Na2SrAsH in P4/mmm; r2SCAN; mean atomic volume: 21.2 Å³/atom
Sr3CaGe2 in Ibam; r²SCAN+SOC; spin splitting of the valence band: 0.00 meV; valence-band spin-splitting constant: 0.00 eV Å; CB spin splitting: 0.00 meV; CB spin-splitting coefficient α: 0.00 eV Å